compound & space group & case & method & remark & result \\
\hline
freestanding (112)-oriented tetragonal Hf0.5Zr0.5O2 (P42/nmc) thin film with a thickness of 8 cation layers & - & hkl relative to a 3.6 Å × 3.6 Å × 5.2 Å cell, alternating Hf and Zr cation planes, each surface covered with 1 HF per 37 Å² cell & PBEsol on r2SCAN+rVV10 geometries & not checked against measurements; it may have no barrier to the lower form; only metastable & surface energy γ (mean of both faces, relative to the crystal and free HF at 0 K) 0.41 J/m²; E − E_ref (ref.: bulk monoclinic P21/c with isolated HF at 0 K) 225.4 meV per cation \\
PtSiZr & Pnma & r2SCAN-optimized geometry with lattice parameters b < a < c & HSE06 + Boltzmann transport with a constant mean free path & the same calculation in r2SCAN missed its lab check; its Fermi surface is small, so slight doping could change this greatly; the mean Hall coefficient's sign depends on the scattering that is assumed & ordinary Hall coefficient for B ∥ a and ω_cτ ≪ 1 at 295 K (R_H < 0 for electrons) -185 ×10⁻¹⁰ m³/C; ordinary low-field Hall coefficient R_H for B ∥ b at 295 K (negative for electrons) 66.5 ×10⁻¹⁰ m³/C; R_H (ordinary, B → 0, B ∥ c, T = 295 K, negative if electron-like) 99.2 ×10⁻¹⁰ m³/C; orientationally averaged weak-field ordinary Hall coefficient at 295 K -6.40 ×10⁻¹⁰ m³/C \\
OH adlayer on Si-terminated MnP-type RhSi(011) (b < a < c) & - & 1.58 nm² surface supercell & RPBE//rev-vdW-DF2 & not checked against measurements & average formation energy per adsorbate with respect to H2O and H2 gases, 0.6 adsorbates/nm² -0.95 eV; average formation energy per adsorbate with respect to H2O and H2 gases, 2.5 adsorbates/nm² -0.96 eV; average formation energy per adsorbate with respect to H2O and H2 gases, 5.1 adsorbates/nm² -0.97 eV \\
pristine wurtzite ZnO(10-10) & - & Cl atom (in ClMoO2; bonded to Mo, and to Zn of the surface) of the adsorbed product of the step MoO2Cl2 → MoO2Cl* + Cl*, surface coverage 0.75 nm⁻² & r2SCAN ΔSCF on r2SCAN+rVV10 geometries & not checked against measurements; the product may have lower forms & Cl 2p3/2 core-level shift (CLS) from the line of Cl bound to Mo in gas-phase MoO2Cl2 -2.23 eV; ΔBE_initial(Cl 2p3/2) vs. Cl bonded to Mo in MoO2Cl2(g) -0.81 eV; Cl 2p3/2 final-state shift (screening part only) vs. Mo-bonded Cl in MoO2Cl2(g) -1.42 eV \\